DFT results

When the (0001) surface of Ca2Pd6Si (R-3m) (15.1 Å film) is calculated with PET-OMat-S (machine-learned potential) (remark: doubtful), the surface formation energy is 1.0 J/m².